With PBEsol on rescaled r²SCAN geometries, we obtain for a freestanding 0.92-nm-diameter nanowire oriented along the [111] direction of iridium (Ir) in Fm-3m, no. 225 (31 atoms per repeat) (remark: a lower magnetic state may have been missed; functionals differ widely on its moments) a largest local magnetic moment on any atom of 0.28 μ_B, a lowest site magnetic moment (largest moment taken as positive) of -0.01 μ_B and a net magnetic moment per 31-atom cell (sum of atomic moments) of 3.95 μ_B.

Calculations on Ru(OH)F$_{4}$* on Ru(0001) with r²SCAN+rVV10//rev-vdW-DF2 (remark: the same calculation in rev-vdW-DF2 missed its lab check) yield a formation energy relative to Ru(s), HF(g), H$_{2}$O(g) and H$_{2}$(g) of -1.12 eV.

Calculations on gaseous F3NO (name: trifluoramine oxide) with ωB97M-V//ωB97X-D3(BJ) (remark: not checked against measurements) yield an ionisation energy (vertical) of 14.13 eV, an IE_ad (cation made up of loosely associated fragments) of 12.48 eV and an adiabatic electron affinity (AEA) of 2.77 eV.

Calculations on SiHCH3* → SiCH3* + H* on the Si-terminated CoSi2(111) surface with RPBE//rev-vdW-DF2 (remark: not checked against measurements) yield a reaction energy E$_{rxn}$, non-interacting separate adsorbates of -0.39 eV.

With RPBE//rev-vdW-DF2, we obtain for the reaction CH3CH(CH2)OH* → CH3C(CH2)OH* + H* on Mo(110) (remark: not checked against measurements) a reaction energy E$_{rxn}$, non-interacting separate adsorbates of -0.43 eV.

Calculations on the reaction Al(N(CH3)2)2Cl* → Al(N(CH3)2)2* + Cl* on Al/Rh-terminated RhAl(110) with rev-vdW-DF2 (remark: this method missed its lab check) yield a transition-state energy relative to the adsorbed reactant of 0.52 eV and a transition-state level on the energy profile, with the gas-phase reactant as zero of -2.23 eV.

Calculations on an O atom (neighbours Ga at 1.86 Å (which has 4 O), In at 2.12 Å (5 O), In at 2.24 Å (6 O), In at 2.59 Å (6 O)) in amorphous oxide of In and Ga in the atomic ratio 1:1 (defect-free, quenched sample 2, 1 eV broadening, energy scale calibrated to ZnO's measured peak) with r²SCAN with a full core hole (remark: such values missed their lab check; a learned potential made the glass) yield an E$_{onset}$ (O K-edge, σ = 0.25 Mb) of 532.00 eV, an O K-edge XAS centroid (528–548 eV) of 538.48 eV, a photon energy of the 1st of 3 absorption maxima at the oxygen K edge of 533.3 eV, an O K-edge XAS peak position (peak 2 of 3) of 537.5 eV and an O K-edge XANES peak position (peak 3 of 3) of 546.2 eV.

Calculations on monoclinic (P21/c) HfO$_{2}$ where V occupies 12.5% of the cation sites and N occupies 6.25% of the anion sites (stress-free, one quasi-random Hf28V4O60N4 cell) with HSE06 on r²SCAN+rVV10 geometries (remark: not checked against measurements) yield a calculated band gap (counting any defect levels) of 3.4 eV.